Calculated properties

Crystal & Symmetry & Functional & Remark & Energy of formation [eV/atom] \\
\hline
HfV2NbN4 & P-6m2 & PET-OMAD-S (machine-learned potential) & - & -1.37 \\
HfNbN2 & P-6m2, No. 187 & revPBE & - & -1.41 \\
IrPtNiAl3 & P4mm, No. 99 & r2SCAN & - & -0.90 \\
Pt3Cd & Pm-3m & LAK & doubtful: it includes the strain energy of another functional's geometry & -0.22 \\